GGA-PBEsol predicts that the (001) surface of Ni2Cu [C2/c] (6.1 Å film) has a net spin moment of 0.37 μB per atom.

vdW-DF-cx+SOC gives tetragonal Fe2Si2U [I4/mmm] a net spin moment of 0.01 μB per atom.

r²SCAN gives monoclinic Ge3Ni2O8 [C2/m] a net spin moment of 0.31 μB per atom.

MS-B86bl gives the (100) surface plane of tetragonal CaMnP2Rh [I-4m2] (7.9 Å slab) a net spin moment of 0.51 μB per atom.

BLYP predicts that the (010) surface of Fe5PtPdNi3 [Amm2] (3.6 Å film) has a net spin moment of 1.77 μB per atom.

GAM predicts that Fe3B [Pnma] has a net spin moment of 1.71 μB per atom.

HSE gives Hf5VNb2Co4 [I4/mmm] a net spin moment of 0.48 μB per atom.

r²SCAN predicts that cubic CoMn3 [Fm-3m] has a net spin moment of 3.08 μB per atom.